First-principles data

PET-OMat-S (machine-learned potential) run on orthorhombic CGeNbSn (space group Pmm2, no. 25) (remark: doubtful: it relaxed to a cell whose proportions differ from the given one's by over 8%) finished: G_Hill = 14.04 GPa, Young's modulus E in the Hill approximation = 39.76 GPa
PET-MAD-S 1.6 (machine-learned potential) run on ZnCd5Se5Te (space group Cm) finished: G_Hill = 16.72 GPa, Young's modulus E in the Hill approximation = 44.85 GPa, ν_VRH = 0.341, aggregate compressional wave velocity VP = 3.537 km s⁻¹, polycrystalline transverse sound velocity = 1.736 km s⁻¹, Debye temperature from elastic constants = 189.6 K
DFT-PBE run on spinel N4Sn3 (space group Fd-3m, no. 227) (remark: doubtful) finished: G_Hill = 81.18 GPa, Young's modulus E in the Hill approximation = 204.0 GPa, elastic stiffness c11 = 210.5 GPa, elastic stiffness c12 = 104.3 GPa, elastic stiffness c44 = 107.9 GPa, ν_VRH = 0.257 [expt.: shear modulus 64 GPa (γ, spinel, nanoindentation)]
MACE-MPA-0 (machine-learned potential) run on cubic AsO6Pb2Sc (space group Fm-3m, no. 225) finished: G_Hill = 69.54 GPa, Young's modulus E in the Hill approximation = 181.3 GPa, elastic stiffness c11 = 249.7 GPa, elastic stiffness c12 = 106.0 GPa, elastic stiffness c44 = 68.05 GPa
PET-MAD-S 1.6 (machine-learned potential) run on tetragonal Na2O6TiW (space group P4/mmm, no. 123) finished: G_Hill = 101.6 GPa, Young's modulus E in the Hill approximation = 255.3 GPa, elastic stiffness c11 = 403.5 GPa, elastic stiffness c12 = 76.23 GPa, elastic stiffness c13 = 68.62 GPa, elastic stiffness c33 = 342.4 GPa
MACE-MPA-0+D3(BJ) (machine-learned potential) run on rhombohedral Al3As3Ga2P2 (space group R3m, no. 160) finished: G_Hill = 38.32 GPa, Young's modulus E in the Hill approximation = 100.2 GPa, elastic stiffness c11 = 147.0 GPa, elastic stiffness c12 = 62.30 GPa, elastic stiffness c13 = 51.66 GPa, elastic stiffness c33 = 157.7 GPa
SevenNet-0 (machine-learned potential) run on monoclinic CdHfO7Si2 (space group C2, no. 5) finished: G_Hill = 55.50 GPa, Young's modulus E in the Hill approximation = 147.9 GPa, ν_VRH = 0.333, aggregate compressional wave velocity VP = 6.333 km s⁻¹, polycrystalline transverse sound velocity = 3.171 km s⁻¹, Debye temperature from elastic constants = 455.7 K
PET-OMat-S (machine-learned potential) run on monoclinic Hf2N7Ti5 (space group C2/m, no. 12), ordering with C2/m symmetry, 52% of pairs unlike finished: G_Hill = 141.5 GPa, Young's modulus E in the Hill approximation = 358.3 GPa, ν_VRH = 0.266, aggregate compressional wave velocity VP = 7.448 km s⁻¹, polycrystalline transverse sound velocity = 4.205 km s⁻¹, Debye temperature from elastic constants = 640.2 K